Simulation summary

According to rev-vdW-DF2, the band of the Si-O stretch of O bonded to Ga and Si (mixed with the Ga-O stretch of O bonded to Ga and Si; one mode per cell) at the reacting site after the step O-H* + SiMe3(NMe2) → O-SiMe3* + HNMe2 on GaAs(110), with one OH on each top Ga and one H on each top As (1.4 nm² cell) (remark: the product may have lower forms) has a bond length averaged over the stretching bonds of 1.659 angstrom.
At the RPBE//r2SCAN+rVV10 level, the reaction SH* → S* + H* (decomposition of an adsorbed fragment; the group's H moves to a surface Sb atom that is three or more bonds from its site, and its S atom bonds to a surface Sb atom that is bonded to its site) at two bonded surface atoms (Ga-SH and Sb-H) on otherwise bare GaSb(110) (1.58 nm² supercell) (remark: r2SCAN+rVV10 missed its lab check on barriers) shows an activation energy E_a of 1.66 eV and an E_a,rev of 0.15 eV.
At the DFT (PBEsol) level, the band of the C-C stretch of CH bonded to two C and Ir (mixed with the bend of CH bonded to two C and Ir; skeletal bend at Ir bonded to two C and 9 Ir; the lower in wavenumber of 2 such; one mode per cell) at the reacting site before the step C5H5* + H* → CpH (earlier: CpH dissociates at a bond to H) on bare iridium (111) substrate (1.0 nm² surface cell) shows a bond length averaged over the stretching bonds of 1.477 angstrom.
At the RPBE on r2SCAN geometries level, the recoil ejection of Mo from the surface of initially adsorbate-free Mo(110) slab with H added at an areal density of 21.5 nm⁻² (kick along the outward normal to Mo, 10 Mo-Mo and 4 Mo-H bonds to the surface, 1.17 Å below the highest atom, 0.84 nm² cell at 0 K) (remark: the same calculation in r2SCAN missed its lab check on differences between elements' cohesive energies) shows a vertical dissociation energy for removing a neutral molybdenum atom at fixed geometry of 8.88 eV.